Relaxed structures from a DFT study of these cases:
- bis(ethylcyclopentadienyl)ruthenium adsorbed on a full inhibitor layer of (dimethylamino)trimethylsilane (bound by SiMe3(NMe2) → SiC5H14N* + ½ H2; 2.0 per nm²) on bare Cu(100)
- the reaction Ru(EtCp)2 → C14H17Ru* + H* (by C-H scission; Ru(EtCp)2 = bis(ethylcyclopentadienyl)ruthenium) at a full inhibitor layer of (dimethylamino)trimethylsilane (bound by SiMe3(NMe2) → SiC5H14N* + ½ H2; 2.0 per nm²) on bare Cu(100)
- bis(ethylcyclopentadienyl)ruthenium adsorbed on a full inhibitor layer of (dimethylamino)trimethylsilane (bound by SiMe3(NMe2) → SiC5H14N* + ½ H2; 2.0 per nm²), less one molecule per cell, on bare Cu(100)
- the reaction Ru(EtCp)2 → C14H17Ru* + H* (by C-H scission; Ru(EtCp)2 = bis(ethylcyclopentadienyl)ruthenium) at a full inhibitor layer of (dimethylamino)trimethylsilane (bound by SiMe3(NMe2) → SiC5H14N* + ½ H2; 2.0 per nm²), less one molecule per cell, on bare Cu(100)

They can include metastable forms and reference structures, such as a clean host or a free molecule. Learned potentials proposed many of the starting structures, and made any amorphous part.

A slab (C24Cu64H46N2RuSi2), relaxed in r2SCAN+rVV10 with the first 32 atoms held:
139
Lattice="10.07 0 0 0 10.07 0 0 0 30" pbc="T T F"
Cu 1.259 1.259 6
Cu 3.776 1.259 6
Cu 6.294 1.259 6
Cu 8.811 1.259 6
Cu 1.259 3.776 6
Cu 3.776 3.776 6
Cu 6.294 3.776 6
Cu 8.811 3.776 6
Cu 1.259 6.294 6
Cu 3.776 6.294 6
Cu 6.294 6.294 6
Cu 8.811 6.294 6
Cu 1.259 8.811 6
Cu 3.776 8.811 6
Cu 6.294 8.811 6
Cu 8.811 8.811 6
Cu 0 0 7.78
Cu 2.518 0 7.78
Cu 5.035 0 7.78
Cu 7.552 0 7.78
Cu 0 2.518 7.78
Cu 2.518 2.518 7.78
Cu 5.035 2.518 7.78
Cu 7.552 2.518 7.78
Cu 0 5.035 7.78
Cu 2.518 5.035 7.78
Cu 5.035 5.035 7.78
Cu 7.552 5.035 7.78
Cu 0 7.552 7.78
Cu 2.518 7.552 7.78
Cu 5.035 7.552 7.78
Cu 7.552 7.552 7.78
Cu 1.27 1.261 9.532
Cu 8.792 1.264 9.535
Cu 3.784 6.297 9.547
Cu 6.281 8.826 9.547
Cu 3.813 1.255 9.612
Cu 6.24 1.263 9.599
Cu 3.802 3.743 9.587
Cu 1.231 3.817 9.574
Cu 6.29 3.761 9.622
Cu 8.8 3.801 9.557
Cu 1.211 6.296 9.613
Cu 6.323 6.271 9.576
Cu 8.843 6.298 9.596
Cu 1.244 8.779 9.579
Cu 3.795 8.829 9.56
Cu 8.834 8.785 9.579
Cu 7.573 0.003 11.243
Cu 0.005 0.056 11.246
Cu 2.455 2.52 11.244
Cu 7.526 7.56 11.236
Cu 7.557 2.488 11.268
Cu 10.051 2.502 11.256
Cu 2.538 5.039 11.26
Cu 5.045 5.07 11.287
Cu 2.553 7.537 11.26
Cu 5.038 7.534 11.3
Cu 2.499 10.053 11.252
Cu 7.585 5.031 11.399
Cu 10.062 5.01 11.45
Cu 5.02 2.533 11.513
Cu 0.033 7.608 11.502
Cu 5.054 10.02 11.464
C 9.027 4.967 13.216
H 2.622 2.94 13.315
H 7.981 5.312 13.38
C 5.214 9.628 13.411
H 7.888 1.685 13.53
H 2.349 5.705 13.495
H 8.538 9.268 13.49
H 2.946 1.21 13.592
N 4.66 2.456 13.649
H 9.059 3.941 13.603
H 6.008 8.897 13.598
H 4.427 4.555 13.728
H 7.854 7.644 13.661
N 9.967 7.727 13.676
H 4.282 9.165 13.761
H 0.814 9.623 13.789
C 3.229 2.222 13.894
H 1.931 8.257 13.924
C 8.656 8.308 14.005
H 6.065 3.981 14.058
C 5.009 3.766 14.219
C 0.941 8.618 14.211
Si 0.001 6.04 14.306
Si 5.581 1.08 14.374
C 1.793 5.554 14.43
C 7.381 1.573 14.498
H 1.851 4.493 14.683
H 2.971 2.365 14.954
H 7.487 2.514 15.045
H 7.921 0.809 15.063
H 8.538 8.468 15.087
H 2.307 6.106 15.222
H 5.958 7.39 15.228
H 4.786 3.809 15.294
H 0.885 8.693 15.309
C 9.463 6.076 16.088
C 5.45 6.916 16.054
H 3.939 0.686 16.243
C 5.007 0.902 16.155
H 8.441 6.438 16.213
H 6.684 5.091 16.446
H 3.727 8.293 16.425
H 9.506 5.064 16.504
H 5.536 0.05 16.593
C 5.828 5.697 16.697
H 0.044 6.703 16.708
C 4.262 7.393 16.686
H 5.226 1.783 16.766
C 4.873 5.405 17.724
C 3.907 6.462 17.711
H 8.189 9.039 17.752
H 6.673 3.226 17.924
H 4.182 3.438 18.11
Ru 5.863 7.293 18.172
H 3.052 6.531 18.368
C 7.559 8.626 18.527
C 4.834 4.183 18.588
H 5.957 0.101 18.75
C 6.201 3.564 18.85
H 8.578 6.697 19.037
C 6.378 9.227 19.059
C 7.77 7.391 19.213
H 6.869 4.291 19.314
H 3.262 9.013 19.309
H 6.119 2.698 19.508
H 4.352 4.439 19.537
H 3.946 0.407 20.012
C 5.845 8.369 20.073
C 6.717 7.236 20.166
C 3.575 9.477 20.247
H 6.593 6.409 20.85
C 4.645 8.633 20.928
H 2.701 9.592 20.889
H 4.222 7.673 21.237
H 4.971 9.133 21.849

A slab (C10Cu64H28N2Si2), relaxed in r2SCAN+rVV10 with the first 32 atoms held:
106
Lattice="10.07 0 0 0 10.07 0 0 0 25" pbc="T T F"
Cu 1.259 1.259 6
Cu 3.776 1.259 6
Cu 6.294 1.259 6
Cu 8.811 1.259 6
Cu 1.259 3.776 6
Cu 3.776 3.776 6
Cu 6.294 3.776 6
Cu 8.811 3.776 6
Cu 1.259 6.294 6
Cu 3.776 6.294 6
Cu 6.294 6.294 6
Cu 8.811 6.294 6
Cu 1.259 8.811 6
Cu 3.776 8.811 6
Cu 6.294 8.811 6
Cu 8.811 8.811 6
Cu 0 0 7.78
Cu 2.518 0 7.78
Cu 5.035 0 7.78
Cu 7.552 0 7.78
Cu 0 2.518 7.78
Cu 2.518 2.518 7.78
Cu 5.035 2.518 7.78
Cu 7.552 2.518 7.78
Cu 0 5.035 7.78
Cu 2.518 5.035 7.78
Cu 5.035 5.035 7.78
Cu 7.552 5.035 7.78
Cu 0 7.552 7.78
Cu 2.518 7.552 7.78
Cu 5.035 7.552 7.78
Cu 7.552 7.552 7.78
Cu 8.816 1.266 9.547
Cu 3.76 6.295 9.535
Cu 6.311 6.295 9.536
Cu 1.285 1.236 9.571
Cu 3.807 1.264 9.592
Cu 6.247 1.264 9.61
Cu 3.797 3.748 9.58
Cu 6.279 3.746 9.585
Cu 1.24 3.796 9.551
Cu 8.827 3.798 9.565
Cu 1.204 6.296 9.6
Cu 8.85 6.293 9.619
Cu 1.254 8.791 9.617
Cu 3.77 8.83 9.55
Cu 6.274 8.849 9.567
Cu 8.839 8.778 9.59
Cu 2.473 2.52 11.235
Cu 2.543 5.036 11.246
Cu 0.02 0.037 11.281
Cu 7.583 0.01 11.257
Cu 7.57 2.505 11.268
Cu 10.058 2.502 11.297
Cu 7.543 5.023 11.266
Cu 5.046 5.089 11.252
Cu 2.517 7.518 11.262
Cu 5.015 7.535 11.251
Cu 7.488 7.559 11.253
Cu 5.053 10.043 11.431
Cu 2.563 10.055 11.373
Cu 5.04 2.57 11.503
Cu 0.037 4.989 11.487
Cu 10.051 7.572 11.525
C 4.02 9.933 13.176
H 2.952 0.132 13.341
H 7.705 8.106 13.375
H 3.298 4.138 13.455
C 0.115 4.652 13.451
H 2.837 6.748 13.51
H 4.112 8.903 13.543
H 7.361 0.791 13.606
H 7.974 6.37 13.646
H 2.688 2.487 13.65
N 4.8 2.671 13.675
H 0.819 3.846 13.688
N 9.727 7.558 13.691
H 9.549 9.66 13.725
H 9.198 4.291 13.769
H 5.618 4.608 13.812
H 6.801 3.302 13.94
C 3.46 3.191 13.984
C 8.291 7.371 13.951
H 1.111 9.051 14.028
C 5.794 3.607 14.226
C 0.055 8.871 14.224
Si 4.96 0.989 14.301
Si 0.553 6.161 14.408
C 6.774 0.622 14.517
C 2.363 6.618 14.492
H 6.894 9.645 14.802
H 2.91 5.83 15.016
H 8.047 7.513 15.014
H 3.329 3.364 15.062
H 2.505 7.54 15.062
H 7.204 1.23 15.318
H 5.729 3.669 15.323
H 9.937 8.947 15.305
C 4.219 0.936 16.031
H 3.133 1.049 16.024
C 10.062 6.014 16.202
H 9.04 5.641 16.289
H 4.441 10.03 16.471
H 4.636 1.695 16.7
H 0.641 5.297 16.713
H 0.059 6.957 16.752

A slab (C24Cu64H46N2RuSi2), relaxed in r2SCAN+rVV10 with the first 32 atoms held:
139
Lattice="10.07 0 0 0 10.07 0 0 0 30" pbc="T T F"
Cu 1.259 1.259 6
Cu 3.776 1.259 6
Cu 6.294 1.259 6
Cu 8.811 1.259 6
Cu 1.259 3.776 6
Cu 3.776 3.776 6
Cu 6.294 3.776 6
Cu 8.811 3.776 6
Cu 1.259 6.294 6
Cu 3.776 6.294 6
Cu 6.294 6.294 6
Cu 8.811 6.294 6
Cu 1.259 8.811 6
Cu 3.776 8.811 6
Cu 6.294 8.811 6
Cu 8.811 8.811 6
Cu 0 0 7.78
Cu 2.518 0 7.78
Cu 5.035 0 7.78
Cu 7.552 0 7.78
Cu 0 2.518 7.78
Cu 2.518 2.518 7.78
Cu 5.035 2.518 7.78
Cu 7.552 2.518 7.78
Cu 0 5.035 7.78
Cu 2.518 5.035 7.78
Cu 5.035 5.035 7.78
Cu 7.552 5.035 7.78
Cu 0 7.552 7.78
Cu 2.518 7.552 7.78
Cu 5.035 7.552 7.78
Cu 7.552 7.552 7.78
Cu 1.278 1.268 9.547
Cu 8.84 1.281 9.548
Cu 3.759 6.291 9.521
Cu 6.297 6.282 9.541
Cu 3.78 8.827 9.547
Cu 6.274 8.837 9.549
Cu 3.825 1.273 9.579
Cu 6.271 1.276 9.604
Cu 3.776 3.74 9.583
Cu 1.178 3.786 9.622
Cu 6.283 3.757 9.607
Cu 8.82 3.771 9.588
Cu 1.191 6.283 9.603
Cu 8.824 6.302 9.581
Cu 1.277 8.787 9.59
Cu 8.866 8.792 9.584
Cu 2.571 7.499 11.25
Cu 7.52 7.599 11.229
Cu 7.572 10.067 11.221
Cu 0.029 0.02 11.274
Cu 2.511 2.539 11.268
Cu 7.615 2.48 11.28
Cu 2.464 5.037 11.255
Cu 7.482 5.041 11.314
Cu 4.97 5.075 11.256
Cu 5.053 7.521 11.262
Cu 2.569 10.052 11.34
Cu 5.053 10.041 11.409
Cu 5.112 2.558 11.521
Cu 9.941 5.031 11.482
Cu 0.078 7.582 11.491
Cu 0.038 2.459 11.632
H 1.412 1.206 11.77
C 8.558 5.383 13.067
H 7.78 6.18 13.114
C 3.961 9.957 13.117
H 2.93 0.266 13.265
H 2.885 2.826 13.541
H 8.099 4.501 13.514
H 3.964 8.925 13.486
H 9.356 9.596 13.468
H 7.192 0.272 13.649
H 8.69 1.723 13.636
C 9.624 2.289 13.581
H 3.803 4.333 13.573
N 4.979 2.597 13.705
H 1.642 4.738 13.72
N 0.12 7.665 13.663
H 8.19 8.311 13.728
H 2.214 7.445 13.788
H 1.623 9.105 13.787
H 9.384 3.304 13.885
H 6.065 4.375 13.939
C 3.744 3.326 14.001
C 9.178 8.666 14.022
H 7.031 2.89 14.085
C 1.426 8.105 14.159
H 0.888 0.732 14.311
Si 4.909 0.904 14.313
C 6.074 3.352 14.324
Si 9.725 6.063 14.313
C 6.613 0.238 14.576
C 0.52 1.714 14.614
H 1.405 2.344 14.686
C 1.195 5.087 14.655
H 6.502 9.254 14.85
H 3.564 3.415 15.081
H 9.177 8.895 15.094
H 1.942 5.668 15.2
H 0.946 4.22 15.271
H 1.465 8.13 15.259
H 7.175 0.734 15.369
H 5.966 3.397 15.42
H 7.865 6.759 15.852
C 4.102 0.93 16.009
H 3.055 1.241 16.015
C 9.954 1.563 15.979
H 8.368 3.137 15.982
C 8.863 6.33 15.965
H 4.148 9.987 16.422
C 8.839 2.308 16.484
H 8.765 5.374 16.486
H 9.434 6.996 16.623
H 4.652 1.577 16.701
C 0.168 0.546 16.949
H 0.959 9.883 16.869
H 3.037 3.505 17.257
H 1.032 5.298 17.471
C 8.42 1.738 17.727
Ru 0.377 2.478 17.948
C 9.291 0.643 18.016
C 2.286 3.528 18.033
C 1.229 4.481 18.147
H 7.593 2.072 18.335
H 3.355 0.922 18.576
H 9.24 0.001 18.883
C 2.199 2.617 19.137
H 4.961 2.708 19.3
C 0.478 4.17 19.32
C 3.156 1.517 19.469
H 9.682 4.704 19.679
C 1.079 3.028 19.93
C 4.475 2.054 20.027
H 2.687 0.847 20.195
H 5.163 1.24 20.265
H 0.747 2.541 20.836
H 4.309 2.638 20.935

A slab (C24Cu64H46N2RuSi2), relaxed in r2SCAN+rVV10 with the first 32 atoms held:
139
Lattice="10.07 0 0 0 10.07 0 0 0 30" pbc="T T F"
Cu 1.259 1.259 6
Cu 3.776 1.259 6
Cu 6.294 1.259 6
Cu 8.811 1.259 6
Cu 1.259 3.776 6
Cu 3.776 3.776 6
Cu 6.294 3.776 6
Cu 8.811 3.776 6
Cu 1.259 6.294 6
Cu 3.776 6.294 6
Cu 6.294 6.294 6
Cu 8.811 6.294 6
Cu 1.259 8.811 6
Cu 3.776 8.811 6
Cu 6.294 8.811 6
Cu 8.811 8.811 6
Cu 0 0 7.78
Cu 2.518 0 7.78
Cu 5.035 0 7.78
Cu 7.552 0 7.78
Cu 0 2.518 7.78
Cu 2.518 2.518 7.78
Cu 5.035 2.518 7.78
Cu 7.552 2.518 7.78
Cu 0 5.035 7.78
Cu 2.518 5.035 7.78
Cu 5.035 5.035 7.78
Cu 7.552 5.035 7.78
Cu 0 7.552 7.78
Cu 2.518 7.552 7.78
Cu 5.035 7.552 7.78
Cu 7.552 7.552 7.78
Cu 1.278 1.264 9.533
Cu 8.818 1.276 9.532
Cu 3.769 6.292 9.528
Cu 3.767 8.826 9.55
Cu 6.253 8.831 9.541
Cu 3.82 1.271 9.57
Cu 6.256 1.28 9.609
Cu 3.805 3.747 9.582
Cu 1.199 3.794 9.605
Cu 6.311 3.757 9.629
Cu 8.828 3.777 9.595
Cu 1.195 6.288 9.602
Cu 6.312 6.268 9.558
Cu 8.826 6.296 9.593
Cu 1.257 8.793 9.596
Cu 8.847 8.789 9.577
Cu 2.512 2.553 11.249
Cu 2.515 5.045 11.248
Cu 7.484 7.579 11.225
Cu 7.536 10.053 11.202
Cu 0.008 0.034 11.261
Cu 7.6 2.472 11.299
Cu 5.025 5.075 11.274
Cu 2.533 7.505 11.252
Cu 5.025 7.517 11.268
Cu 2.562 10.064 11.338
Cu 7.557 5.047 11.378
Cu 5.038 10.039 11.421
Cu 0.016 2.462 11.506
Cu 5.087 2.551 11.531
Cu 10.042 5.019 11.483
Cu 0.007 7.592 11.481
H 1.493 1.275 11.781
C 3.928 9.881 13.123
C 8.869 5.096 13.176
H 8.416 9.222 13.241
H 2.848 0.024 13.263
C 9.405 1.832 13.302
H 7.876 5.602 13.255
H 9.269 0.75 13.355
H 8.392 2.218 13.477
H 2.724 2.799 13.53
H 3.64 4.311 13.525
H 4.058 8.846 13.471
H 8.72 4.099 13.587
N 9.882 7.755 13.617
N 4.829 2.597 13.718
H 2.158 5.699 13.782
H 7.769 7.705 13.816
H 1.865 8.174 13.803
H 0.824 9.598 13.762
H 5.913 4.388 13.91
C 8.605 8.402 13.936
H 7.124 0.474 13.952
C 3.58 3.317 13.976
C 0.911 8.577 14.138
H 6.862 2.92 14.187
Si 4.741 0.913 14.352
H 1.166 1.657 14.43
H 0.533 3.284 14.377
C 5.895 3.386 14.351
Si 9.855 6.121 14.353
C 0.24 2.239 14.474
C 1.558 5.682 14.697
C 6.438 0.339 14.785
H 8.596 8.796 14.958
H 6.38 9.34 15.006
H 3.396 3.432 15.053
H 1.639 4.7 15.16
H 0.903 8.614 15.237
H 5.733 3.485 15.435
H 1.992 6.403 15.396
H 6.854 0.844 15.659
C 9.647 2.017 15.802
H 2.762 1.26 15.93
H 8.23 3.739 15.922
C 3.799 0.922 15.98
C 9.031 6.32 16.038
H 7.947 6.435 15.97
C 8.604 2.826 16.356
H 3.794 9.963 16.354
H 0.456 0.103 16.557
H 9.423 7.199 16.562
C 9.805 0.896 16.68
H 4.316 1.527 16.731
H 9.241 5.452 16.666
H 2.976 3.315 17.339
C 8.114 2.206 17.544
H 1.29 5.403 17.52
C 8.862 1.005 17.747
Ru 0.139 2.706 17.833
C 2.191 3.432 18.07
H 7.317 2.573 18.174
C 1.299 4.54 18.166
H 2.84 0.703 18.534
H 8.733 0.306 18.559
C 1.886 2.508 19.123
C 0.436 4.317 19.279
C 2.625 1.252 19.453
H 4.597 2.149 19.587
H 9.723 4.978 19.617
C 0.802 3.071 19.87
H 1.98 0.611 20.06
C 3.932 1.534 20.198
H 4.455 0.607 20.439
H 0.342 2.617 20.736
H 3.744 2.073 21.128

A slab (C10Cu64H28N2Si2), relaxed in r2SCAN+rVV10 with the first 32 atoms held:
106
Lattice="10.07 0 0 0 10.07 0 0 0 25" pbc="T T F"
Cu 1.259 1.259 6
Cu 3.776 1.259 6
Cu 6.294 1.259 6
Cu 8.811 1.259 6
Cu 1.259 3.776 6
Cu 3.776 3.776 6
Cu 6.294 3.776 6
Cu 8.811 3.776 6
Cu 1.259 6.294 6
Cu 3.776 6.294 6
Cu 6.294 6.294 6
Cu 8.811 6.294 6
Cu 1.259 8.811 6
Cu 3.776 8.811 6
Cu 6.294 8.811 6
Cu 8.811 8.811 6
Cu 0 0 7.78
Cu 2.518 0 7.78
Cu 5.035 0 7.78
Cu 7.552 0 7.78
Cu 0 2.518 7.78
Cu 2.518 2.518 7.78
Cu 5.035 2.518 7.78
Cu 7.552 2.518 7.78
Cu 0 5.035 7.78
Cu 2.518 5.035 7.78
Cu 5.035 5.035 7.78
Cu 7.552 5.035 7.78
Cu 0 7.552 7.78
Cu 2.518 7.552 7.78
Cu 5.035 7.552 7.78
Cu 7.552 7.552 7.78
Cu 8.807 1.258 9.532
Cu 3.772 6.294 9.532
Cu 1.289 1.24 9.558
Cu 3.8 1.275 9.595
Cu 6.241 1.264 9.604
Cu 3.805 3.747 9.583
Cu 1.234 3.808 9.566
Cu 6.292 3.758 9.611
Cu 8.809 3.789 9.554
Cu 1.206 6.299 9.605
Cu 6.324 6.274 9.558
Cu 8.835 6.306 9.596
Cu 1.255 8.794 9.61
Cu 3.772 8.825 9.553
Cu 6.269 8.842 9.566
Cu 8.839 8.78 9.583
Cu 2.525 0.006 11.346
Cu 7.555 0.011 11.255
Cu 10.066 0.04 11.268
Cu 0.007 2.48 11.269
Cu 7.586 2.47 11.264
Cu 2.472 2.552 11.252
Cu 2.523 5.047 11.254
Cu 7.564 5.037 11.349
Cu 5.035 5.076 11.27
Cu 2.548 7.508 11.264
Cu 5.041 7.517 11.269
Cu 7.506 7.584 11.252
Cu 10.061 4.992 11.43
Cu 5.022 10.032 11.423
Cu 5.067 2.546 11.516
Cu 0.029 7.579 11.515
C 8.903 4.918 13.109
C 3.857 9.947 13.098
H 2.804 0.226 13.225
H 7.858 5.289 13.234
H 8.894 3.887 13.486
H 3.855 4.363 13.537
H 3.867 8.914 13.467
H 8.85 9.386 13.524
N 4.948 2.579 13.705
H 2.856 2.913 13.663
N 9.976 7.625 13.7
H 7.877 7.92 13.678
H 2.107 5.446 13.844
H 7.119 0.379 13.867
H 6.146 4.289 13.892
H 1.993 7.848 13.947
H 1.07 9.356 13.879
H 7.038 2.764 13.972
C 3.772 3.39 14.033
C 8.788 8.417 14.031
Si 4.761 0.903 14.328
C 6.119 3.265 14.274
Si 9.817 5.949 14.329
C 1.068 8.331 14.259
C 6.447 0.241 14.717
C 1.448 5.318 14.706
H 1.386 4.25 14.926
H 6.366 9.238 14.909
H 3.677 3.556 15.114
H 8.702 8.593 15.111
H 6.073 3.309 15.373
H 1.031 8.372 15.359
H 6.894 0.711 15.596
H 1.897 5.817 15.568
H 2.765 1.291 15.802
H 7.828 6.288 15.828
C 3.801 0.978 15.944
C 8.88 6.021 15.96
H 8.91 5.032 16.425
H 3.781 10.045 16.381
H 4.258 1.644 16.681
H 9.321 6.727 16.669

A slab (C24Cu64H46N2RuSi2), relaxed in r2SCAN+rVV10 with the first 32 atoms held:
139
Lattice="10.07 0 0 0 10.07 0 0 0 30" pbc="T T F"
Cu 1.259 1.259 6
Cu 3.776 1.259 6
Cu 6.294 1.259 6
Cu 8.811 1.259 6
Cu 1.259 3.776 6
Cu 3.776 3.776 6
Cu 6.294 3.776 6
Cu 8.811 3.776 6
Cu 1.259 6.294 6
Cu 3.776 6.294 6
Cu 6.294 6.294 6
Cu 8.811 6.294 6
Cu 1.259 8.811 6
Cu 3.776 8.811 6
Cu 6.294 8.811 6
Cu 8.811 8.811 6
Cu 0 0 7.78
Cu 2.518 0 7.78
Cu 5.035 0 7.78
Cu 7.552 0 7.78
Cu 0 2.518 7.78
Cu 2.518 2.518 7.78
Cu 5.035 2.518 7.78
Cu 7.552 2.518 7.78
Cu 0 5.035 7.78
Cu 2.518 5.035 7.78
Cu 5.035 5.035 7.78
Cu 7.552 5.035 7.78
Cu 0 7.552 7.78
Cu 2.518 7.552 7.78
Cu 5.035 7.552 7.78
Cu 7.552 7.552 7.78
Cu 1.271 1.26 9.543
Cu 6.279 8.82 9.533
Cu 3.822 1.25 9.611
Cu 6.291 1.268 9.565
Cu 8.805 1.253 9.57
Cu 3.782 3.743 9.577
Cu 1.223 3.819 9.604
Cu 6.298 3.761 9.567
Cu 8.839 3.816 9.582
Cu 1.23 6.282 9.627
Cu 3.73 6.295 9.556
Cu 6.294 6.293 9.55
Cu 8.834 6.29 9.574
Cu 1.284 8.774 9.585
Cu 3.772 8.802 9.594
Cu 8.804 8.835 9.569
Cu 7.605 2.553 11.233
Cu 5.015 5.034 11.225
Cu 7.534 7.573 11.226
Cu 0.016 0.013 11.276
Cu 2.51 0.005 11.284
Cu 0.038 2.512 11.287
Cu 2.505 2.509 11.279
Cu 2.49 4.993 11.294
Cu 7.507 5.056 11.303
Cu 5.032 7.496 11.277
Cu 10.057 7.602 11.295
Cu 5.065 10.031 11.328
Cu 7.535 0.013 11.382
Cu 5.095 2.533 11.446
Cu 2.528 7.52 11.455
Cu 9.974 5.049 11.666
C 6.387 9.9 13.101
H 5.387 9.443 13.18
H 7.873 5.421 13.33
H 8.924 6.766 13.283
H 2.811 5.699 13.404
C 8.954 5.671 13.398
H 8.854 1.235 13.518
H 7.04 9.108 13.501
N 5.228 2.5 13.611
H 3.136 2.761 13.635
H 8.41 2.926 13.573
C 2.809 6.765 13.614
H 3.664 1.077 13.671
H 4.635 4.514 13.652
H 4.994 7.211 13.684
H 6.377 4.263 13.774
C 3.971 7.557 13.819
H 0.674 7.304 13.862
C 3.887 2.074 14.049
C 8.258 1.966 14.076
C 5.412 3.874 14.089
H 1.641 0.676 14.212
Si 6.5 1.324 14.154
C 1.694 7.485 14.164
C 3.58 8.737 14.459
H 0.476 3.197 14.593
H 0.305 9.731 14.603
H 9.167 8.166 14.711
C 2.176 8.735 14.671
H 1.638 4.489 14.828
H 4.251 9.511 14.792
C 1.326 9.958 14.908
H 8.68 2.042 15.082
H 3.791 2.086 15.145
H 5.333 3.937 15.183
C 0.735 4.041 15.241
Si 9.374 5.238 15.168
H 7.501 3.658 15.581
C 8.92 7.904 15.734
H 7.844 7.678 15.773
C 6.201 1.017 15.993
C 7.921 4.503 16.109
H 5.226 0.594 16.231
H 0.959 3.656 16.236
H 7.115 5.229 16.248
N 9.712 6.751 16.22
H 4.742 6.939 16.153
C 1.318 0.443 16.329
H 3.465 4.561 16.274
Ru 1.871 6.916 16.349
H 6.956 0.31 16.353
H 0.581 1.243 16.428
H 9.109 8.77 16.374
H 2.292 0.853 16.606
H 6.313 1.935 16.578
C 3.95 6.675 16.837
C 3.261 5.426 16.888
H 1.083 9.723 17.05
H 8.225 4.147 17.096
H 3.921 9.504 17.2
C 9.275 6.572 17.626
H 8.185 6.497 17.7
C 3.327 7.556 17.778
C 2.259 5.5 17.915
H 9.718 5.681 18.061
C 3.788 8.932 18.118
H 1.606 4.696 18.218
H 9.598 7.439 18.203
H 5.897 8.457 18.293
C 2.301 6.813 18.464
H 3.015 9.444 18.697
C 5.105 8.908 18.896
H 5.418 9.919 19.16
H 1.68 7.2 19.258
H 5.008 8.324 19.814

A slab (C19Cu64H32NRuSi), relaxed in r2SCAN+rVV10 with the first 32 atoms held:
118
Lattice="10.07 0 0 0 10.07 0 0 0 25" pbc="T T F"
Cu 1.259 1.259 6
Cu 3.776 1.259 6
Cu 6.294 1.259 6
Cu 8.811 1.259 6
Cu 1.259 3.776 6
Cu 3.776 3.776 6
Cu 6.294 3.776 6
Cu 8.811 3.776 6
Cu 1.259 6.294 6
Cu 3.776 6.294 6
Cu 6.294 6.294 6
Cu 8.811 6.294 6
Cu 1.259 8.811 6
Cu 3.776 8.811 6
Cu 6.294 8.811 6
Cu 8.811 8.811 6
Cu 0 0 7.78
Cu 2.518 0 7.78
Cu 5.035 0 7.78
Cu 7.552 0 7.78
Cu 0 2.518 7.78
Cu 2.518 2.518 7.78
Cu 5.035 2.518 7.78
Cu 7.552 2.518 7.78
Cu 0 5.035 7.78
Cu 2.518 5.035 7.78
Cu 5.035 5.035 7.78
Cu 7.552 5.035 7.78
Cu 0 7.552 7.78
Cu 2.518 7.552 7.78
Cu 5.035 7.552 7.78
Cu 7.552 7.552 7.78
Cu 8.812 1.262 9.543
Cu 3.77 6.291 9.549
Cu 1.275 1.263 9.553
Cu 3.787 1.257 9.58
Cu 6.274 1.259 9.566
Cu 1.238 3.806 9.585
Cu 3.779 3.773 9.561
Cu 6.316 3.789 9.587
Cu 8.81 3.79 9.561
Cu 1.206 6.291 9.626
Cu 6.318 6.268 9.576
Cu 8.828 6.299 9.608
Cu 1.239 8.784 9.597
Cu 3.779 8.824 9.571
Cu 6.282 8.82 9.559
Cu 8.834 8.78 9.587
Cu 0.003 0.041 11.275
Cu 2.505 0 11.285
Cu 5.063 0.001 11.344
Cu 7.575 0.005 11.259
Cu 0.004 2.489 11.277
Cu 2.509 2.531 11.291
Cu 7.548 2.477 11.275
Cu 5.034 2.551 11.3
Cu 2.536 5.034 11.286
Cu 5.043 5.046 11.304
Cu 2.537 7.539 11.274
Cu 5.024 7.53 11.28
Cu 7.496 7.571 11.261
Cu 7.571 5.021 11.402
Cu 10.05 4.995 11.442
Cu 0.001 7.596 11.526
C 8.969 4.856 13.18
H 7.911 5.148 13.371
H 9.04 3.816 13.524
H 3.279 9.105 13.517
H 7.193 2.343 13.64
H 2.322 5.817 13.56
H 7.702 7.522 13.637
H 8.385 9.159 13.588
N 9.825 7.62 13.722
H 0.731 9.487 13.843
C 3.754 10.033 13.794
H 5.923 9.446 13.856
C 5.169 0.144 13.962
H 2.054 1.415 14.029
C 8.495 8.165 14.041
C 3.113 1.213 14.085
H 1.754 8.085 14.198
Si 9.981 5.919 14.297
C 0.759 8.506 14.33
C 5.406 1.495 14.378
C 4.133 2.154 14.428
H 1.785 4.345 14.361
C 1.715 5.437 14.392
C 6.744 2.104 14.623
H 3.971 3.191 14.679
H 6.145 4.151 14.946
H 7.402 1.353 15.075
H 5.098 7.514 15.075
H 8.349 8.259 15.127
H 2.168 5.778 15.327
H 0.577 8.648 15.406
C 6.686 3.361 15.473
H 7.686 3.734 15.689
H 6.07 6.246 15.835
Ru 4.145 0.489 15.857
C 5.303 7 16.017
C 9.381 5.898 16.084
H 8.305 6.051 16.184
H 4.394 6.471 16.31
H 6.171 3.169 16.418
H 9.618 4.931 16.535
H 9.889 6.661 16.683
H 6.721 8.411 16.829
H 2.784 8.202 16.907
C 5.75 7.98 17.095
C 3.363 9.056 17.224
C 4.791 9.102 17.341
C 2.835 0.263 17.587
H 1.792 0.539 17.6
C 5.134 0.35 17.788
C 3.932 1.109 17.937
H 6.137 0.702 17.982
H 5.909 7.435 18.035
H 3.863 2.135 18.264
